DFT results

Sr2SnAs2 (P4/mbm) | r2SCAN+rVV10 | imaginary part of the interband dielectric function at 0.5 eV 36 | imaginary part of the interband dielectric function at 0.75 eV 21 | imaginary part of the interband dielectric function at 1 eV 17 | imaginary part of the interband dielectric function at 1.25 eV 14 | imaginary part of the interband dielectric function at 1.5 eV 14 | imaginary part of the interband dielectric function at 2 eV 13
AgCa2Pd3Sn4 (P-4m2) | DFT (r2SCAN) | imaginary part of the interband dielectric function at 0.5 eV 73 | imaginary part of the interband dielectric function at 0.75 eV 33 | imaginary part of the interband dielectric function at 1 eV 24 | imaginary part of the interband dielectric function at 1.25 eV 22 | imaginary part of the interband dielectric function at 1.5 eV 20 | imaginary part of the interband dielectric function at 2 eV 7.9
NbCoNiRh (Pmmm) | DFT (r2SCAN) | imaginary part of the interband dielectric function at 3 eV 31 | imaginary part of the interband dielectric function at 5 eV 8.5
AgAu2Cu (P4/mmm) | DFT (r2SCAN) | imaginary part of the interband dielectric function at 3 eV 8.6 | imaginary part of the interband dielectric function at 5 eV 4.4